When Nb on Sn's site next to a vacancy of Sn in rutile SnO2 (P42/mnm) (charge -2, spin 1/2, about C1 symmetry, nucleus: Sn with 6 O at 2.04 to 2.08 Å, 3.98 Å from the atom with the most spin) is calculated with HSE06 (remark: the isotropic part lacks core polarization), the principal ¹¹⁹Sn hyperfine value (smallest in size) is 20.0 MHz, the principal ¹¹⁹Sn hyperfine value (middle in size) is 20.8 MHz and the principal ¹¹⁹Sn hyperfine value (largest in size) is 21.2 MHz.